Calculated properties

## alpha-Al2O3 in R-3c, Ta on Al's site, charge +1, spin 1/2, about C1 symmetry, nucleus: Al with 6 O at 1.82 to 2.01 Å, 2.87 Å from the atom with the most spin
DD-PBE0 on HSE06 geometries results
remark: the isotropic part lacks core polarization
isotropic component of the aluminum-27 hyperfine interaction: 13.7 MHz
²⁷Al anisotropic hyperfine constant b (A∥ = a + 2b): 0.63 MHz